First-principles data

With PBEsol on HSE06 geometries, we obtain for a native Si interstitial in beta-Si₃N₄ [P6₃/m, no. 176] (charge -3, spin 1/2, about C3h symmetry, nucleus: N with 3 Si at 1.74 to 1.76 Å, 3.77 Å from the atom with the most spin, mean of 6 alike) an isotropic ¹⁴N hyperfine coupling a of 0.06 MHz, an axial ¹⁴N hyperfine coupling b (A∥ = a + 2b) of 0.24 MHz, a quadrupole coupling eQVzz/h of ¹⁴N of -2.29 MHz and a net spin on the atom (in its Voronoi cell) of 0.009 electrons.